| Crystal | System | Method | Remark | Result |
|---|---|---|---|---|
| Si0.5Ge0.5(100) with OH on each dimer's Si and H on its Ge, on alternate sides of the row, with adsorbed MoO2Cl2 | not dissociated, surface concentration 0.82E14 cm-2 | ωB97M-V//r2SCAN+rVV10 | not checked against measurements; one random arrangement of the alloy; at best metastable, as a reacted form is lower in r2SCAN+rVV10 | adsorption energy, negative when adsorption is favourable -0.98 eV |
| cleavage of hydrogen from surface-bound Nb(CH3)3Cl2, with Nb(CH2)(CH3)2Cl2 and H both staying adsorbed, on NbSi2(10-12) terminated by silicon | - | RPBE//rev-vdW-DF2 | the barrier may be too low, as DFT didn't follow the whole path | transition-state energy referenced to the vapour-phase reactant 0.92 eV |